{"compound": "a-HfO₂ with a surface OH coverage of 6.7 per nm²", "system": "reaction [C6H6N]* + InMe3 → Me* + [C6H6N]InMe2 (InMe3 = trimethylindium) at a full inhibitor layer of aniline (bound by aniline + OH* → C6H6N* + H2O; 4.2 per nm²), less one molecule per cell,, A = 1.19 nm², P = 10 Pa", "method": "transition-state theory on HSE06-D3(BJ)//r2SCAN+rVV10", "remark": "not checked against measurements; from a constrained structure, not a true saddle; one patch of a glass that a learned potential made; the products lie above the transition state; with estimated vibrations", "log10 k_fwd (k_fwd in s⁻¹, adsorbed reactant) at 250 °C": -1.1}
{"compound": "a-SiO₂ with a surface OH coverage of 4.1 per nm²", "system": "reaction O-[C5H10F3Si]* + HfCl4 → O-HfCl3* + [C5H10F3Si]Cl at a full inhibitor layer of (dimethylamino)dimethyl(3,3,3-trifluoropropyl)silane (bound by SiMe2(C2H4CF3)(NMe2) + H* → SiC5H10F3* + C2H7N; 2.1 per nm²), A = 1.45 nm², P = 10 Pa", "method": "transition-state theory on optB88-vdW//r2SCAN+rVV10", "remark": "not checked against measurements; one patch of a glass that a learned potential made; the slab has a lower form; with estimated vibrations", "log10 k_fwd (k_fwd in s⁻¹, adsorbed reactant) at 250 °C": -7.5}
{"compound": "bare Ru(0001)", "system": "reaction Ru(tmm)(CO)3 → C7H5O3Ru* + H* (by C-H scission; Ru(tmm)(CO)3 = tricarbonyl(trimethylenemethane)ruthenium) at a full inhibitor layer of (dimethylamino)dimethyl(octyl)silane (bound by SiMe2(nOct)(NMe2) → SiC12H28N* + ½ H2; 1.9 per nm²), less one molecule per cell,, 1.57 nm² cell, gas at 10 Pa", "method": "transition-state theory on rev-vdW-DF2//r2SCAN+rVV10", "remark": "not checked against measurements; from a constrained structure, not a true saddle; the reference layer relaxed to a lower form; the top may be a constrained point on the way into the layer; with estimated vibrations", "log10 k_fwd (k_fwd in s⁻¹, adsorbed reactant) at 250 °C": 12.9}
{"compound": "bare Cu(111)", "system": "reaction HfCpCl3 → Hf(C5H5)Cl2* + Cl* (HfCpCl3 = trichloro(cyclopentadienyl)hafnium) at a full inhibitor layer of acetic acid (bound by AcOH → C2H3O2* + ½ H2; 6.7 per nm²), 1.48 nm² cell, gas at 10 Pa", "method": "transition-state theory on rev-vdW-DF2//r2SCAN+rVV10", "remark": "not checked against measurements; an unconfirmed saddle; the inhibitors move aside, over an unknown barrier; with estimated vibrations", "log10 k_fwd (k_fwd in s⁻¹, adsorbed reactant) at 250 °C": 1.7}
{"compound": "bare W(110) slab", "system": "reaction Si2Cl6 → Si2Cl5* + Cl* at a full inhibitor layer of butanethiol (bound by BuSH → C4H9S* + ½ H2; 6.1 per nm²), less one molecule per cell,, A = 1.48 nm², P = 10 Pa", "method": "transition-state theory on optB88-vdW//r2SCAN+rVV10", "remark": "not checked against measurements; from a constrained structure, not a true saddle; the inhibitors move aside, over an unknown barrier; the reference layer relaxed to a lower form; with estimated vibrations", "log10 k_fwd (k_fwd in s⁻¹, adsorbed reactant) at 400 °C": -5.8}
{"compound": "pristine (100) surface of TiN", "system": "reaction [C6H6O3P]* + Ru(tmm)(CO)3 → [C6H6O3P]Ru(tmm)(CO)2* + CO (Ru(tmm)(CO)3 = tricarbonyl(trimethylenemethane)ruthenium) at a full inhibitor layer of phenylphosphonic acid (bound by PhPO3H2 → PC6H6O3* + ½ H2; 4.5 per nm²), less one molecule per cell,, A = 1.78 nm², P = 10 Pa", "method": "transition-state theory on optB88-vdW//r2SCAN+rVV10", "remark": "not checked against measurements; a higher saddle may lie on the way; with estimated vibrations", "log10 k_fwd (k_fwd in s⁻¹, adsorbed reactant) at 250 °C": -15.9}